Calculated properties

At the transition-state theory on r2SCAN+rVV10 level, the reaction O-SiH2(NEt2)* + H2O → O-SiH2(OH)* + HNEt2 (co-reactant's ligand exchange; following O-H* + SiH2(NEt2)2 → O-SiH2(NEt2)* + HNEt2; the grafted Si is bonded to one O of the surface) on hydroxylated HfO2 (monoclinic) (-111), 2.3 terminal + 2.3 bridging OH/nm^2 (1.31 nm² supercell) (remark: this method missed its lab check on barriers; a higher saddle may lie on the way; the barrier may be largely the molecule's release from another site) shows a log10 of the rate of crossing the barrier in s⁻¹ (from the gas at 1 Torr, per free site, 400 °C) of 4.7, a log10 of the rate constant of crossing the barrier in s⁻¹ (from the adsorbed state, 100 °C) of 0.7, a log10 of the rate constant of crossing the barrier in s⁻¹ (from the adsorbed state, 200 °C) of 3.4, a log10 of the rate constant of crossing the barrier in s⁻¹ (from the adsorbed state, 300 °C) of 5.1 and a log10 of the rate constant of crossing the barrier in s⁻¹ (from the adsorbed state, 400 °C) of 6.3. According to HSE06, the palladium interstitial in ordered AlSb0.5As0.5 (P-4m2, tetragonal) (ordered alloy, chemical potentials referenced to the elemental phases) (remark: a lower state may be missing; a hybrid suits this metal reservoir poorly; not checked against measurements) has a formation energy with Fermi level in mid gap of 0.07 eV, a most stable charge with Fermi level in mid gap of 0.00 e, a formation energy with Fermi level at valence band top (charge +1) of -0.17 eV and a formation energy with Fermi level at valence band top (charge 0) of 0.07 eV. According to r2SCAN+rVV10, the etch step *OH + *OH → *O + H2O(g) (H2O forming from OH and a neighbouring OH; once the site has reacted with 2 HBr) on NiO (100) surface, no adsorbates (1.38 nm² supercell) (remark: not checked against measurements; a higher saddle may lie on the way; includes a rearrangement after desorption; no Hubbard U; the initial surface may have a lower form) has an overall barrier (largest rise from any state to a later one, desorption included) of 1.62 eV. At the PBEsol level, Ti diffusion along the Σ3 (111)[1-10] symmetric tilt grain boundary in fcc Rh (remark: the same calculation in r2SCAN missed its lab check) shows a migration barrier of the pair of substitutional Ti and a vacancy on Rh sites (along [1-10]) of 1.92 eV and a migration barrier of the pair of substitutional Ti and a vacancy on Rh sites (along [11-2]) of 1.92 eV. At the r2SCAN+rVV10 on rescaled rev-vdW-DF2 geometries level, an interstitial hydrogen impurity just beneath the (111) face of molybdenum (H coverage 15.5 atoms/nm² (8 per cell), most weakly bound atom at its most stable site 2.15–4.3 Å below the surface, the rest staying adsorbed) (remark: the same calculation in rev-vdW-DF2 missed its lab check on pure metals) shows an energy relative to H on the surface of 0.84 eV. At the HSE06-D3(BJ)//r2SCAN+rVV10 level, the etch reaction CoO(s) + 2 Hacnac(g) → Co(acnac)2(g) + H2O(g) (acnac = 4-iminopent-2-en-2-olate) of CoO(s) (Fm-3m) (remark: only r2SCAN+rVV10 has a lab check's verdict; another spin state is close in energy) shows an overall reaction energy per atom removed of 0.38 eV. At the r2SCAN-D4/SMD//B3LYP-D4 level, Si-Ge cleavage by aqueous HF/CH3COOH in a SiH2(GeH3)-GeH3 cluster representing SiGe (3 additional explicit water molecules, 1 M preassociated etchant, associative pathway) (remark: this method missed its lab check) shows a Gibbs energy of the reactant complex relative to the separated reactants (25 °C) of 36.3 kJ/mol. According to PBEsol on rescaled r2SCAN geometries, a free-standing [100] nanowire (d = 0.64 nm) of dinickel silicide (Pnma, orthorhombic) (15 atoms per unit cell, composition Ni10Si5) (remark: partly reconstructed from the ideal cut; functionals differ widely on its moments) has a density of states at the Fermi level of 0.840 states/(eV atom). According to LAK on r2SCAN geometries, BP (F-43m) with 6.25% of the P atoms replaced by S (2.7×10²¹ cm⁻³) (periodic dopants in charge state q = 0, undoped lattice parameters from r2SCAN, w/o SOC) (remark: not checked against measurements) has a Fermi level above the conduction band edge (undoped host with as many electrons in rigid bands) of 0.460 eV and a density of states at the Fermi level (undoped host with as many electrons in rigid bands) of 9.4e+21 per eV per cm³. According to PBEsol, one adsorbed Sb atom on the bare (110) surface of GaAs (remark: not checked against measurements) has an adsorption energy from the free atom (negative if bound) of -2.224 eV. At the transition-state theory on HSE06-D3(BJ)//r2SCAN+rVV10 level, the etch step (*N)3SiF + HF(g) + HF(g) → (*N)2SiF2 + *NH + HF(g) (HF breaking the Si-N back bond, with a second HF as the proton's relay) on amorphous Si3N4 with 4.3 NH2 and 4.3 NH per nm² (at the Si that starts bonded to F at 1.61, N at 1.74, N at 1.74 and N at 1.75 Å, whose 1.74 Å bond breaks, 1.16 nm² cell) (remark: r2SCAN+rVV10 missed its lab check on barriers; a barrierless path may exist; a higher saddle may lie on the way; a lower path may exist; a proton is already shared or passed in the adsorbed state; its edge-sharing tetrahedra may be unusually reactive; one patch of a glass that a learned potential made; one site of one small amorphous model; the surface is metastable, as it has a lower form) shows a log10 of the rate constant of crossing the barrier in s⁻¹ (from the adsorbed state, 25 °C) of -27.0, a log10 of the rate constant of crossing the barrier in s⁻¹ (from the adsorbed state, 250 °C) of -9.7 and a log10 of the rate constant of crossing the barrier in s⁻¹ (from the adsorbed state, 600 °C) of -0.5. According to HSE06, a V_O–NH complex near the m-HfO2(001)/a-SiO2 interface (m-HfO2 side of interface 1, defect-interface separation 0.2 Å) (remark: one site in one model; involves a charge at which the stack's own anions bond to each other; this method missed its lab check) has a transition level above valence band of monoclinic HfO2 (+2/0) of 1.05 eV. According to harmonic transition-state theory on r2SCAN+rVV10//rev-vdW-DF2, the reaction SiH3CH3* → CH3* + SiH3* on Si-terminated tetragonal MoSi2(112) precovered with 4.0 PF3 per nm² (supercell area of 1.24 nm²) (remark: the same calculation in rev-vdW-DF2 missed its lab check on clean surfaces' barriers; the surface itself rearranges; the layer rearranges into a lower form than its reference; the layer has a lower arrangement that the search missed; counts from the reactant's rearranged layer; the top may be too high, as its layer is in a higher form than the reactant's; the search may have missed a lower arrangement of the layer; only an estimate, as no saddle converged) has a log10 of the forward rate constant in s⁻¹ (200 °C) of -13.5, a log10 of the forward rate constant in s⁻¹ (300 °C) of -9.2 and a log10 of the forward rate constant in s⁻¹ (400 °C) of -6.1. According to r2SCAN, an ordered alloy with Ti substituting for 1 of 16 Ru atoms in ruthenium (P63/mmc, hexagonal) (cell formula Ru15Ti, SG P-6m2, charge 0, tensile axis [0001], other σij = 0) (remark: run without spin, though a magnetic state lies lower at the highest stress) has a transverse strain (perpendicular to the load and to [2-1-10], at 1% tensile strain) of -0.2 %, a transverse strain (perpendicular to the load and to [2-1-10], at 2.5% tensile strain) of -0.6 %, a transverse strain (perpendicular to the load and to [2-1-10], at 5% tensile strain) of -1.0 %, a transverse strain (perpendicular to the load and to [2-1-10], at 7.5% tensile strain) of -1.5 %, a transverse strain (perpendicular to the load and to [2-1-10], at 10% tensile strain) of -1.9 % and a transverse strain (perpendicular to the load and to [2-1-10], at 12.5% tensile strain) of -2.3 %. According to r2SCAN, the (111) face of TaIr3 (Pm-3m, cubic) (L1₂, 15.7 Å slab, relaxed 1×1 cell, cleaved between planes 2.25 Å apart, mixed Ir–Ta termination on both faces) has a work function of 5.35 eV. At the HSE06 level, C_Si–H complex near the SiO2/Si(001) interface (model 3) (3.6 Å from interface 1 on the Si side) (remark: one site in one model; this method missed its lab check) shows a transition level above valence band of Si (0/-1) of 0.85 eV.